Computed values

Rb3TlCu2Nb2O2Te6 (P21) by HSEsol => formation enthalpy -1.01 eV atom⁻¹
cerium gallate (R-3c) by DFT-HSE06 => volume 11.6 Å³ per atom